We ran r2SCAN on Cd2Al7GeAs8S2 in Cm (far pair) and found that its shortest Ge–Ge distance is 6.913 Å.
When Cr7Ge in R-3m (small pair separation) is calculated with PBEsol, the shortest Ge–Ge distance is 2.630 Å.
When Hf6Ta4Ga5Ge in C2 (middle pair) is calculated with r2SCAN, the shortest Ge–Ge distance is 4.122 Å.
We ran r2SCAN+rVV10 on Ti9Ge2Te16 in Cm (small pair separation) and found that its shortest Ge–Ge distance is 3.269 Å.
When In2Ga5GeP2Sb6 in P1 (small pair separation) is calculated with r2SCAN, the shortest Ge–Ge distance is 4.483 Å.
When Yb9Si13Ge2 in P1 (close pair) is calculated with r2SCAN, the shortest Ge–Ge distance is 2.556 Å.
We ran HSE06 on K6Pt3Ge2C16N18 in P1 (close pair) and found that its shortest Ge–Ge distance is 3.390 Å.
When In4Al7GeAs10Sb2 in Cm (far pair) is calculated with r2SCAN, the shortest Ge–Ge distance is 8.032 Å.
When In2Al9GeAs2Sb10 in Cm (two widely spaced dopants) is calculated with r2SCAN, the shortest Ge–Ge distance is 7.464 Å.
We ran r2SCAN on Ca2La2Ag8Si7Ge in I4/mmm (small pair separation) and found that its shortest Ge–Ge distance is 2.434 Å.
When Rb6In5GeAs6 in P-1 (middle pair) is calculated with r2SCAN, the shortest Ge–Ge distance is 3.432 Å.